First-principles data

crystal	space group	system	functional	remark	result
gas-phase reaction Hf(CH3O)3Cp + SiH(NH2)3 → HfH(CH3O)2Cp + Si(NH2)3(OCH3)	-	second reactant: a molecular model of a hydride on nitride; surface modeled: silicon nitride	ωB97M-V//ωB97X-D3(BJ)	not checked against measurements	reaction Gibbs energy Δ_rG at 200 °C and 1 bar 26.6 kJ mol⁻¹; reaction Gibbs energy Δ_rG at 300 °C and 1 bar 25.8 kJ mol⁻¹; reaction Gibbs energy Δ_rG at 400 °C and 1 bar 24.8 kJ mol⁻¹
4H-silicon carbide	-	point defect W_Si, 4H structure, k site of the Si sublattice, charge state 0, 2S = 2	r2SCAN + T-matrix	not checked against measurements; leaves out scattering by the defect's spin or reorientation	lowest resonant phonon-scattering frequency, sharp or broad, from the scattering phase shifts 2.8 THz
amorphous Si2N2O with surface concentrations [NH2] = 1.7 nm⁻², [OH] = 3.4 nm⁻² and [NH] = 3.4 nm⁻²	-	etch step (*O)2Si(OH)2 + H2O(g) → (*O)Si(OH)3 + *OH (H2O breaking the Si-O back bond, with a neighbouring group of the surface as the proton's relay; once the site has reacted with 1 H2O), initial d(Si-O) = 1.60, 1.63, 1.63, 1.63 Å at the reacting Si, 1.63 Å bond broken, cell area 1.18 nm²	r2SCAN+rVV10	its edge-sharing tetrahedra may be unusually reactive; one patch of a glass that a learned potential made; one site of one small amorphous model; the surface is metastable, as it has a lower form	ZPE correction to the reaction energy (separated reactants → product) 0.09 eV
gaseous SnMe2I2	-	name: diiododimethyltin	G0W0@ωB97X-D3(BJ)//ωB97X-D3(BJ)	not checked against measurements	vertical ionization energy from occupied level 8 (counted from the HOMO, degenerate levels as one) 14.8 eV; vertical ionization energy from occupied level 9 (counted from the HOMO, degenerate levels as one) 15.6 eV; vertical ionization energy from occupied level 10 (counted from the HOMO, degenerate levels as one) 20.7 eV; vertical ionization energy from occupied level 11 (counted from the HOMO, degenerate levels as one) 21.2 eV; vertical ionization energy from occupied level 12 (counted from the HOMO, degenerate levels as one) 22.7 eV; vertical ionization energy from occupied level 13 (counted from the HOMO, degenerate levels as one) 22.9 eV
a-GaZnO (Ga:Zn = 1:5)	-	Zn atom (bonded to 5 O; 2.80 Å from the defect) at an O vacancy with one H 2.1 Å away (charge -1; as H on metal; the missing O was bonded to 1 Ga and 2 Zn; the metals nearest to the vacant site are Ga at 1.4 Å, Zn at 1.7 Å, Zn at 1.7 Å, Zn at 2.9 Å and Ga at 3.2 Å)	LAK on r2SCAN geometries	such values missed their lab check; a learned potential made the glass; metals trap two of the electrons, and in HSE06 such forms are almost never as stable as charge +1	⁶⁷Zn NMR quadrupolar coupling parameter C_Q 20.6 MHz
reaction Ir(CH2CHCHCH2)(Cp)* → Ir(Cp)* + CH2CHCHCH2* on Ir(211) precovered with 7.7 O per nm²	-	slab cell with a surface area of 1.82 nm²	harmonic transition-state theory on optB88-vdW//rev-vdW-DF2	the same calculation in rev-vdW-DF2 missed its lab check on clean surfaces' barriers; may be too fast, as any rise to the separated fragments isn't counted	base-10 logarithm of the forward reaction rate constant in s⁻¹ at 200 °C 4.8; base-10 logarithm of the forward reaction rate constant in s⁻¹ at 300 °C 6.2; base-10 logarithm of the forward reaction rate constant in s⁻¹ at 400 °C 7.2; log10 of the unblocked reaction probability per gas-surface encounter at 300 °C (no blocking by the layer) 0.0
an extra S atom in amorphous Ti35Al15N50	-	in one cell, at the highest saddle of the easiest endless path, with nearby atoms Al 2.25, Al 2.33, Ti 2.34, Ti 2.58, Ti 2.79 Å away	r2SCAN meta-GGA	a learned potential made the glass; no mode is imaginary here, as the unstable one also moves the host	lowest of the three normal-mode frequencies of sulfur in a rigid host 253 cm-1; S vibrational frequency (host atoms fixed, middle of three modes) 307 cm-1; S vibrational frequency (frozen host, highest of three modes) 386 cm-1
a shorted capacitor of tetragonal (P4mm) PbZr0.5Ti0.5O3 (001) between Ir(001) electrodes	-	16 cation planes thick, ending in (Zr,Ti)O2 below and PbO above, ordered alloy, fcc Ir strained to fit the film, abrupt single-domain model	PBEsol on r2SCAN+rVV10 geometries	not checked against measurements	energy difference between polarization states (up minus down) -0.81 J/m2
orthorhombic hafnia	#29	C_O-N_O complex, charge-state-specific ground-state geometry	DD-r2SCAN	not checked against measurements	lowest principal value of the defect elastic dipole, q = +1, Fermi energy at the valence-band maximum (expansion positive) -7.4 eV; intermediate principal component of the defect elastic dipole in charge state +1, Fermi energy at the valence-band maximum, positive for a defect that expands the host 9.4 eV; highest principal component of the elastic dipole tensor, P_max (charge state +1, Fermi level at the valence band maximum, positive for expansion of the host) 20.2 eV
hydroxylated α-Al2O3 (0001) with a bridging OH density of 15.3 nm⁻²	-	reaction O-H* + O-La(OH)2* → (O)2La(OH)* + H2O (condensation; following O-H* + LaCp3 → O-La(C5H5)2* + CpH and then O-La(C5H5)2* + H2O → O-La(C5H5)(OH)* + CpH and then O-La(C5H5)(OH)* + H2O → O-La(OH)2* + CpH; the grafted La is bonded to one O and two OH of the surface), A_cell = 1.37 nm²	HSE06-D3(BJ)//r2SCAN+rVV10	-	lowest unoccupied energy level of the product slab with respect to vacuum, without any gaseous by-product -0.92 eV
Al(CH3CH(CH2)CH3)3 adsorbed on Al/Sc-terminated Al3Sc(111) precovered with 3.4 N(CH3)2 per nm²	-	slab cell with a surface area of 2.03 nm²	RPBE//rev-vdW-DF2	the same calculation in rev-vdW-DF2 missed its lab check on clean surfaces; it binds differently on the clean surface	coverage-induced change in adsorption energy from the clean surface (positive if weaker) 0.10 eV
the reaction CH2C(CH)N* → CHC(CH)N* + H* on Co/Si-terminated CoSi2(110)	-	-	RPBE//rev-vdW-DF2	-	activation barrier relative to the adsorbed reactant 0.68 eV
amorphous InGaZnO4 surface carrying 6.9 × 10¹⁴ OH/cm²	-	band of the bend of OH bonded to Ga and In (one mode per cell) at the reacting site after the step O-H* + O-SiMe2(NMe2)* → (O)2SiMe2* + HNMe2 (earlier: SiMe2(NMe2)2 binds at O-H and loses NMe2 as HNMe2), 1.2 nm² per periodic cell	r2SCAN+rVV10	such values missed their lab check in r2SCAN+rVV10; one small patch, and a learned potential made the glass; the product may have lower forms	harmonic frequency 984 cm-1; vibrational wavenumber in the harmonic approximation with hydrogen exchanged for deuterium 735 cm-1
reaction Si2Cl6* → SiCl2SiCl3* + Cl* on Si-terminated PtSi(011) (axes b < a < c) precovered with 3.8 PF3 per nm²	-	slab cell with a surface area of 1.58 nm²	harmonic transition-state theory on rev-vdW-DF2	this method missed its lab check on clean surfaces' barriers; the layer has a lower arrangement that the search missed; the surface itself rearranges; DFT didn't follow the whole path; may be too fast, as any rise to the separated fragments isn't counted	base-10 logarithm of the forward reaction rate constant in s⁻¹ at 200 °C 2.3; base-10 logarithm of the forward reaction rate constant in s⁻¹ at 300 °C 3.9; base-10 logarithm of the forward reaction rate constant in s⁻¹ at 400 °C 4.9; log10 of the unblocked reaction probability per gas-surface encounter at 300 °C (no blocking by the layer) -9.4
ZnTe (space group F-43m) doped with 2.8×10²⁰ cm⁻³ I occupying 1.56% of the Te sublattice	-	ordered neutral dopants, r2SCAN+rVV10 lattice parameters of the pristine host, spin-orbit coupling neglected	LAK on r2SCAN geometries	not checked against measurements	computed E_C − E_V of the undoped host 2.135 eV
Sb4 cluster on Rh(111)	-	adsorbed without reacting with the surface	DFT (PBEsol)	the same calculation in r2SCAN+rVV10 missed its lab check	relative energy of the upright or heaped isomer with respect to the flat-lying isomer 3.12 eV
(101) surface of α-cristobalite SiO2 with 4.9 Q³ silanols/nm²	-	band of the O-H stretch of hydrogen-bonded OH bonded to Si (the higher in wavenumber of 2 such; one mode per cell) at the reacting site after the step Sn-O-H* + HfCl4 → Sn-O-HfCl3* + HCl (earlier: SnCl4 binds at O-H and loses Cl as HCl, then H2O replaces the grafted group's Cl with OH, releasing HCl (three times)), 1.6 nm² per periodic cell	DFT (PBEsol)	such values missed their lab check in r2SCAN+rVV10; the product may have lower forms	harmonic frequency 3439 cm-1
one In adatom at the A step of Pt(111), the step with a square microfacet	-	-	transition-state theory on PBEsol	the same calculation in r2SCAN+rVV10 missed its lab check on barriers	Γ_edge per path for hops along the step foot at 25 °C 150000 s⁻¹; Γ_edge per path for hops along the step foot at 100 °C 4.6e+06 s⁻¹; Γ_edge per path for hops along the step foot at 250 °C 2.2e+08 s⁻¹; Γ_edge per path for hops along the step foot at 400 °C 1.9e+09 s⁻¹
trigonal Al3Ni2	#164	chlorine trapped by the nickel vacancy, Cl neighboring 4 Al, incl. Ni vacancy formation, μ_Cl from Cl2(g), μ_Ni from pure Ni	r2SCAN meta-GGA	not checked against measurements	dissolution energy neglecting zero-point vibrations 2.64 eV; dissolution energy including zero-point vibrational energy 2.66 eV
MoO2F2 adsorbed on Mo(110) already carrying 10.7 NH adsorbates per square nanometre	-	slab cell with a surface area of 1.12 nm²	RPBE//rev-vdW-DF2	the same calculation in rev-vdW-DF2 missed its lab check on clean surfaces; the layer rearranges into a higher form than its reference, and a lower one may exist; it may split as it lands	coverage-induced change in adsorption energy from the clean surface (positive if weaker) 1.69 eV
the aqueous equilibrium [WO3(OH)]⁻ + C4H6O5 ⇌ [WO2(C4H4O5)(OH)]⁻ + H2O	-	ligand, in any protonation state: L-malate	ωB97M-V/SMD//B3LYP-D4 with 12 explicit outer waters	not checked against measurements, and ωB97M-V/SMD's mean absolute error on binding constants is 2.5 log units	decadic logarithm of K_eq at 25 °C 10.0; standard reaction Gibbs energy at 25 °C -56.9 kJ mol⁻¹
bare CoO(100)	-	reaction CoCl2* + pyridine(g) → CoCl2(py)* (py = pyridine) at a top Co atom (originally bonded to 5 O), 1.42 nm² cell	rev-vdW-DF2//r2SCAN+rVV10	not checked against measurements; its electronic state is in doubt	reaction energy of the ligand's uptake -1.20 eV
wurtzite-structure AlN containing 8.33 at.% magnesium and 8.33 at.% zirconium relative to total cations	-	(0001) thin film, in-plane biaxial strain 0%, one Al40Mg4Zr4N48 quasirandom supercell, homogeneous ferroelectric switching along the path through the planar h-BN-like configuration	DFT-LDA	not checked against measurements	ferroelectric switching barrier 291.4 meV per formula unit; energy offset of the reversed-polarization state from the starting state, without dopant migration 3.2 meV per formula unit; switched charge density along c divided by two (P_s) 124.0 μC/cm²
beta-silicon nitride	-	Hf_Si-Si_N complex, charge -2, spin 1/2, on the N site with 3 Si at a mean 1.74 Å, about C1 symmetry, nucleus: Si with 1 N at 2.21 Å and 2 Si at 2.39 to 2.46 Å, part of the defect and with the most spin	PBEsol on HSE06 geometries	the isotropic part lacks core polarization	²⁹Si isotropic hf coupling (A_xx + A_yy + A_zz)/3 -13.1 MHz; axial spin-dipolar term b of the ²⁹Si A-tensor (A∥ = a_iso + 2b) -42.8 MHz